DFT results

| compound | case | method | remark | energy change from the bare film (per 3 O replaced by 2 N, taking up NH3 and giving off H2O, negative if favorable) [eV] |
|---|---|---|---|---|
| polar o-phase (Pca21) Hf0.5Zr0.5O2 (100) film with 6 layers of metal ions and vacuum on both sides | spontaneous polarization along c, Hf and Zr ordered in alternate planes, 1 × (3 O substituted by 2 N) on both faces per 26 Å² | LDA on r2SCAN+rVV10 geometries | not checked against measurements; the bare film is only metastable | 5.137 |